Calculated properties

CH3CCHC(CH3)O adsorbed on Al/Cu-terminated η2-CuAl(001) (axes b < c < a)
functional: r²SCAN+rVV10//rev-vdW-DF2
remark: the same calculation in rev-vdW-DF2 missed its lab check
formation energy E_f with respect to gaseous CH4, H2O and H2: 4.28 eV